formula	system	method	remark	result
clean MgO(100) surface	reaction MgCl2* + THF(g) → MgCl2(THF)* at a top Mg atom (originally bonded to 5 O), lateral cell area of 1.41 nm²	rev-vdW-DF2//r2SCAN+rVV10	not checked against measurements; a state may be metastable	reaction energy of the ligand's uptake -1.01 eV
gas-phase proton-transfer reaction InCl3 + CH3CH2OH → In(CH3CH2O)Cl2 + HCl	-	collision-limit rate theory on PBE0-D3(BJ)//ωB97X-D3(BJ)	the same calculation in ωB97M-V missed its lab check on rates; no saddle was found, and the real rate may be far lower	common logarithm of an upper bound on the second-order rate coefficient in cm³ molecule⁻¹ s⁻¹ at 100 °C in the infinite-pressure limit -21.0; common logarithm of an upper bound on the second-order rate coefficient in cm³ molecule⁻¹ s⁻¹ at 200 °C in the infinite-pressure limit -18.7; common logarithm of an upper bound on the second-order rate coefficient in cm³ molecule⁻¹ s⁻¹ at 300 °C in the infinite-pressure limit -17.2; common logarithm of an upper bound on the second-order rate coefficient in cm³ molecule⁻¹ s⁻¹ at 400 °C in the infinite-pressure limit -16.1
single F-for-O substitution in an amorphous oxide with cation composition In:Ga:Zn = 1:3:2	O site originally coordinated by two Ga at 1.86 and 1.89 Å and one In at 2.19 Å	r2SCAN	a learned potential made the glass; not checked against measurements; one site in one model	Fermi level, counted upwards from the conduction band minimum, at which the ion takes two electrons and parts into a neutral O vacancy and a distant ion (charge +1) 0.73 eV
single In atom adsorbed at a close-packed step of W(110)	-	RPBE	-	energy at the lower step edge relative to the terrace -0.545 eV